{"formula": "RbKAgNbO4", "sg": "I-4", "xc": "GGA-PBEsol", "mean electron effective mass [m_e]": 0.65}
{"formula": "Ga4AlSb4As", "sg": "#119", "xc": "DFT-LDA", "remark": "doubtful: the gap is so narrow that the bands may be inverted", "mean electron effective mass [m_e]": 0.02}
{"formula": "CaGa2O4", "sg": "Cmcm", "xc": "r²SCAN", "mean electron effective mass [m_e]": 0.29}
{"formula": "BaCdPH", "sg": "#186", "xc": "mBJ", "mean electron effective mass [m_e]": 0.43}
{"formula": "AgAlSnTe4", "sg": "#82", "xc": "r2SCAN+rVV10", "mean electron effective mass [m_e]": 0.36}
{"formula": "PtCuPS2", "sg": "Cmc21", "xc": "HSE", "remark": "doubtful", "mean electron effective mass [m_e]": 0.34}
{"formula": "LiBaAlSb2", "sg": "#119", "xc": "MGGAC", "mean electron effective mass [m_e]": 0.38}
{"formula": "Cs3F2Cl", "sg": "#164", "xc": "MS1", "mean electron effective mass [m_e]": 0.45}
{"formula": "Pb6SiO8", "sg": "#216", "xc": "GGA-PBEsol", "mean electron effective mass [m_e]": 0.44}
{"formula": "Al5PAs2Sb2", "sg": "#44", "xc": "r²SCAN", "mean electron effective mass [m_e]": 0.25}
{"formula": "Mg3Hg2ZnTe6", "sg": "#156", "xc": "r²SCAN", "mean electron effective mass [m_e]": 0.08}
{"formula": "Zn4SnSiO8", "sg": "#216", "xc": "optB86b-vdW", "mean electron effective mass [m_e]": 0.24}